{"compound": "amorphous SiO2 surface bearing 4.1 OH groups per nm²", "system": "reaction [C2H3O2]* + Ti(NMe2)4 → NMe2* + [C2H3O2]Ti(NMe2)3 (Ti(NMe2)4 = tetrakis(dimethylamido)titanium) at a full inhibitor layer of acetic acid (bound by AcOH + OH* → C2H3O2* + H2O; 3.4 per nm²), less one molecule per cell,, A = 1.45 nm² per cell", "method": "rev-vdW-DF2//r2SCAN+rVV10", "remark": "not checked against measurements; an unconfirmed saddle; one patch of a glass that a learned potential made; the slab has a lower form", "transition-state energy (relative to the separated reactants) [eV]": 0.07, "activation barrier (from the adsorbed state) [eV]": 0.77}